Simulation summary

r2SCAN meta-GGA run on Mn4Sb12Sr (space group Im-3) finished: calculated fundamental gap including spin–orbit effects = 0.00 eV
r2SCAN meta-GGA run on BaRh2In5 (space group Immm) finished: real part of the dielectric function at 633 nm = -7.3, dielectric loss factor ε″ at 633 nm wavelength = 17